Simulation summary

crystal  system  theory  remark  dissociation energy D_0 [eV]
the gas-phase dissociation Ru(vtms)(CO)3⁻ (rearranged) → Ru(vtms)(CO)2⁻ + CO  vtms: vinyltrimethylsilane  ωB97M-V//ωB97X-D3(BJ)  not checked against measurements  1.42